Computed values

Task: estimate the r2SCAN+rVV10 result for the reaction Si-H* + InCp → Si-In* + CpH (ligand exchange on a hydrogen-ended surface) on H-terminated Si(100)-(2×1) with one H per dimer atom (1.18 nm² surface cell) (remark: not checked against measurements).
Answer: reactant adsorption energy (negative if bound) -0.33 eV, reaction energy from separated reactants to separated products 0.83 eV, energy of the adsorbed products relative to the separated reactants, prior to desorption 0.28 eV and desorption energy E_des of the gaseous product 0.55 eV

Task: estimate the rev-vdW-DF2 result for CH3OH* decomposition to CH2OH* + H* over Mo(110) in the presence of coadsorbed ethylcyclopentadienyl (EtCp) at 2.3 nm⁻² (1.75 nm² surface supercell) (remark: not checked against measurements).
Answer: reaction energy with each species adsorbed separately -0.59 eV

Task: estimate the rev-vdW-DF2 result for the acetylacetonate complex Al(acac)I2 adsorbed on the Al-terminated (10-11) surface of Ni2Al3 (acac: acetylacetonate) (remark: this method missed its lab check; some starts fell apart, so it may be short-lived).
Answer: adsorbate binding energy (negative = attractive) -2.90 eV and E_f [Al(s)/CH4(g)/H2O(g)/HI(g)/H2(g) references] -1.49 eV

Task: estimate the HSE06 on r2SCAN geometries result for an O vacancy holding one H (charge 0; as H on metal; the missing O was bonded to 3 In and 1 Zn; nearest metals In at 2.0 Å, In at 2.1 Å, In at 2.4 Å, Zn at 2.5 Å and Zn at 3.5 Å) in a-In–Ga–Zn–O with cation ratio In:Ga:Zn = 2:1:1 (remark: not checked against measurements; a learned potential made the glass; it may ionize in a larger cell; this form is never the stable one in HSE06).
Answer: standard deviation of the full EPR spectrum due to In, Ga and H hyperfine splittings 289.9 mT, standard deviation of the full EPR spectrum due to In, Ga and H hyperfine splittings excluding the largest-contributing nucleus 131.4 mT and participation ratio (PR) of the spin density as a fraction of a roughly 170-atom cell 0.058